DFT results

bare Si(100) in the p(2×2) buckled-dimer reconstruction, surface Si atom (bonded to 3 Si, and to N of the adsorbate; 0.3 Å below the adsorbate-free surface's top heavy atom; one of 2 alike) beside intact adsorbed Ta(NMe2)5, coverage 0.85 per nm² | HSE06 ΔSCF on r2SCAN+rVV10 geometries (remark: its lab check passed, but had no case like this; partly dissociated, with a bond stretched by over 18%; at best metastable, as a reacted form is lower) | Si 2p3/2 BE (vs. E_vac of the adsorbate-free surface, one-point calibration to experiment) 105.05 eV | Si 2p3/2 core-level shift with respect to the substrate line 0.76 eV